gaseous SbCl3(thf)⁺ (doublet, cation of: trichloro(tetrahydrofuran)antimony) was studied in ωB97X-D3(BJ), where its Sb partial atomic charge (Hirshfeld) equals 0.65 e, its least positive Hirshfeld charge at a single Cl center equals -0.04 e, its maximum Hirshfeld atomic charge q_max(Cl) equals -0.02 e, its Hirshfeld charge on the oxolane ligand equals 0.42 e, its spin population (Hirshfeld) of the antimony atom equals 0.40 and its least positive Hirshfeld spin population of any chlorine atom equals 0.07.